First-principles data

compound; system; method; remark; result
Ga2O3 with an amorphous structure; "Ga atom (bonded to 4 O; 2.63 Å from the defect) at an O vacancy holding two H (charge +2; as one H on metal and a hydroxyl; the missing O was bonded to 3 Ga; nearest metals Ga at 1.8 Å, Ga at 1.9 Å, Ga at 2.2 Å, Ga at 2.8 Å and Ga at 2.9 Å)"; LAK on r²SCAN geometries; "such values missed their lab check; a learned potential made the glass"; ⁷¹Ga QCC (C_Q) 28.4 MHz
InGaZnO4 with an amorphous structure; "Ga atom (bonded to 4 O; 2.66 Å from the defect) at interstitial H (charge -1; as a hydroxyl; nearest metals Ga at 2.3 Å, Ga at 2.4 Å, Ga at 2.7 Å, Zn at 2.7 Å and Zn at 2.7 Å)"; LAK on r²SCAN geometries; "such values missed their lab check; a learned potential made the glass; the structure isn't a minimum in HSE06; it may ionize in a larger cell; metals trap two of the electrons, and in HSE06 such forms are almost never as stable as charge +1; includes a lasting rearrangement of the glass"; ⁷¹Ga QCC (C_Q) 18.2 MHz
amorphous In-Ga oxide (In:Ga = 1:2); "Ga atom (bonded to 4 O; to 5 O without the defect; 2.19 Å from the defect) at an O vacancy (charge 0; the missing O was bonded to 2 In and 2 Ga; nearest metals Ga at 1.8 Å, In at 1.8 Å, Ga at 2.2 Å, In at 2.8 Å and Ga at 3.5 Å)"; LAK on r²SCAN geometries; "such values missed their lab check; a learned potential made the glass; includes a lasting rearrangement of the glass; the sign means little, as η is near 1"; ⁷¹Ga QCC (C_Q) 14.3 MHz
amorphous In-Ga-Zn oxide (In:Ga:Zn = 1:3:2); "Ga atom (bonded to 5 O; 3.71 Å from the defect) at an O vacancy (charge 0; the missing O was bonded to 2 In, 1 Ga and 1 Zn; nearest metals In at 1.8 Å, In at 1.9 Å, Ga at 2.2 Å, Zn at 2.5 Å and Ga at 3.6 Å)"; HSE06 on r²SCAN geometries; "such values missed their lab check; a learned potential made the glass"; ⁷¹Ga QCC (C_Q) 16.9 MHz
amorphous In-Ga oxide (In:Ga = 2:1); Ga atom (bonded to 6 O at 1.90 to 2.13 Å), defect-free, quenched sample 2; LAK on r²SCAN geometries; "such values missed their lab check; a learned potential made the glass"; ⁷¹Ga QCC (C_Q) 8.8 MHz
amorphous In-Ga-Zn oxide (In:Ga:Zn = 1:4:1); "Ga atom (bonded to 5 O; 3.58 Å from the defect) at an O vacancy (charge +2; the missing O was bonded to 1 In and 2 Ga; nearest metals Ga at 2.4 Å, In at 2.5 Å, Ga at 2.9 Å, Ga at 2.9 Å and Ga at 3.3 Å)"; HSE06 on r²SCAN geometries; "such values missed their lab check; a learned potential made the glass"; ⁷¹Ga QCC (C_Q) -24.4 MHz
amorphous In-Ga-Zn oxide (In:Ga:Zn = 3:1:2); "Ga atom (with a share of the trapped electrons; neighbours O at 1.86, 1.87 and 1.90 Å; nearest metal In at 2.57 Å; 1.85 Å from the defect) at an O vacancy holding one H (charge -1; as H on metal; the missing O was bonded to 2 In, 1 Ga and 1 Zn; nearest metals Ga at 1.9 Å, Zn at 1.9 Å, In at 2.1 Å, In at 2.3 Å and In at 3.7 Å)"; LAK on r²SCAN geometries; "such values missed their lab check; a learned potential made the glass; metals trap two of the electrons, and in HSE06 such forms are almost never as stable as charge +1"; "⁷¹Ga QCC (C_Q) -14.5 MHz; quadrupole asymmetry parameter η 0.69"
amorphous mixed oxide of indium, gallium and zinc in the atomic proportions 2:2:1; "Ga atom (with a share of the trapped electrons; neighbours O at 1.89, 1.90 and 1.90 Å; nearest metal In at 2.59 Å; 2.83 Å from the defect) at interstitial H (charge -1; as a hydroxyl; nearest metals Zn at 2.3 Å, Zn at 2.4 Å, Ga at 2.7 Å, Zn at 2.7 Å and Ga at 2.7 Å)"; HSE06 on r²SCAN geometries; "such values missed their lab check; a learned potential made the glass; the structure isn't a minimum in HSE06; metals trap two of the electrons, and in HSE06 such forms are almost never as stable as charge +1"; "⁷¹Ga QCC (C_Q) -15.9 MHz; quadrupole asymmetry parameter η 0.33"
amorphous In-Ga-Zn oxide (In:Ga:Zn = 1:3:6); "Ga atom (bonded to 4 O; 3.62 Å from the defect) at an O vacancy holding one H (charge +1; as H on metal; the missing O was bonded to 2 Ga and 2 Zn; nearest metals Ga at 1.8 Å, Ga at 2.3 Å, Zn at 2.3 Å, Zn at 2.5 Å and Zn at 3.2 Å)"; HSE06 on r²SCAN geometries; "such values missed their lab check; a learned potential made the glass"; ⁷¹Ga QCC (C_Q) -16.3 MHz
amorphous indium-gallium oxide (1:1 In:Ga); "Ga atom (bonded to 4 O; to 5 O without the defect; 2.29 Å from the defect) at an O vacancy (charge +2; the missing O was bonded to 3 In and 1 Ga; nearest metals In at 2.2 Å, Ga at 2.3 Å, In at 2.5 Å, In at 2.6 Å and Ga at 3.8 Å)"; r2SCAN; "such values missed their lab check; a learned potential made the glass"; "⁷¹Ga QCC (C_Q) 13.2 MHz; quadrupole asymmetry parameter η 0.56"
amorphous gallium-zinc oxide (2:1 Ga:Zn); "Ga atom (bonded to 5 O; 3.57 Å from the defect) at an O vacancy (charge 0; the missing O was bonded to 3 Ga; nearest metals Ga at 1.6 Å, Ga at 1.7 Å, Ga at 2.4 Å, Ga at 2.8 Å and Zn at 3.1 Å)"; r2SCAN; "such values missed their lab check; a learned potential made the glass; includes a lasting rearrangement of the glass"; "⁷¹Ga QCC (C_Q) 13.4 MHz; quadrupole asymmetry parameter η 0.45"
amorphous mixed oxide of indium, gallium and zinc in the atomic proportions 2:1:2; Ga atom (bonded to 4 O at 1.81 to 1.86 Å), quenched structure 3, no defects; r2SCAN; "such values missed their lab check; a learned potential made the glass"; "⁷¹Ga QCC (C_Q) -12.3 MHz; quadrupole asymmetry parameter η 0.14"
amorphous mixed oxide of indium, gallium and zinc in the atomic proportions 1:2:1; "Ga atom (bonded to 5 O; 2.79 Å from the defect) at an O vacancy holding one H (charge -1; as H on metal; the missing O was bonded to 1 Ga and 3 Zn; nearest metals Zn at 1.7 Å, Zn at 1.8 Å, Zn at 2.3 Å, Ga at 2.8 Å and In at 3.5 Å)"; r2SCAN; "such values missed their lab check; a learned potential made the glass; metals trap two of the electrons, and in HSE06 such forms are almost never as stable as charge +1"; "⁷¹Ga QCC (C_Q) -24.8 MHz; quadrupole asymmetry parameter η 0.69"
amorphous gallium-zinc oxide (5:1 Ga:Zn); "Ga atom (with a share of the trapped electrons; neighbours O at 1.90, 1.90 and 1.96 Å; H at 1.86 Å; nearest metal Ga at 2.43 Å; 1.58 Å from the defect) at an O vacancy holding one H (charge -1; as H on metal; the missing O was bonded to 3 Ga; nearest metals Ga at 1.6 Å, Ga at 1.8 Å, Ga at 2.1 Å, Ga at 3.4 Å and Ga at 3.4 Å)"; HSE06 on r²SCAN geometries; "such values missed their lab check; a learned potential made the glass; metals trap two of the electrons, and in HSE06 such forms are almost never as stable as charge +1"; "⁷¹Ga QCC (C_Q) -21.2 MHz; quadrupole asymmetry parameter η 0.12"
amorphous mixed oxide of indium, gallium and zinc in the atomic proportions 1:1:2; Ga atom (bonded to 4 O at 1.80 to 1.89 Å), quenched structure 5, no defects; LAK on r²SCAN geometries; "such values missed their lab check; a learned potential made the glass; the sign means little, as η is near 1"; ⁷¹Ga QCC (C_Q) -14.9 MHz
amorphous Ga-Zn oxide (Ga:Zn = 1:2); "Ga atom (bonded to 4 O; 3.57 Å from the defect) at an O vacancy (charge 0; the missing O was bonded to 2 Ga and 2 Zn; nearest metals Ga at 1.6 Å, Ga at 1.7 Å, Zn at 2.6 Å, Zn at 2.8 Å and Zn at 3.3 Å)"; LAK on r²SCAN geometries; "such values missed their lab check; a learned potential made the glass; includes a lasting rearrangement of the glass"; ⁷¹Ga QCC (C_Q) 18.2 MHz